Simulation summary

According to r2SCAN+Gutzwiller, MnTi₇C₈ (Fm-3m) has a mass enhancement by the Gutzwiller approximation of 1.12 and a root-mean-square local moment along one axis by the Gutzwiller approximation, on the most magnetic site of 1.79 μB.
At the r2SCAN+Gutzwiller level, Fe₄W₃Ti (Im-3m) shows a mass enhancement by the Gutzwiller approximation of 1.19.
At the PBEsol+Gutzwiller level, Mn₅Mo₃Zr₂Hf₂ (P-6m2) shows a mass enhancement by the Gutzwiller approximation of 1.22, an electronic heat capacity coefficient γ by the Gutzwiller approximation, per formula unit of 62.2 mJ/(mol K²) and a root-mean-square local moment along one axis by the Gutzwiller approximation, on the most magnetic site of 2.01 μB.